First-principles data

| crystal | system | method | remark | rigid separation energy of neutral SiF3 from the surface (no atoms relaxed) [eV] |
|---|---|---|---|---|
| initially bare Si(100), with buckled dimers (p(2×2)), then modified (added F: 16.9 per nm²) | recoil ejection of SiF3 from the surface, kick along the outward normal to the group SiF3 as a whole, which has 1 Si-Si bond to the surface and whose Si lies 0.67 Å below the highest atom, 1.18 nm² cell at 0 K | r2SCAN+rVV10 on r2SCAN geometries | the same calculation in r2SCAN missed its lab check on differences between elements' cohesive energies | 3.26 |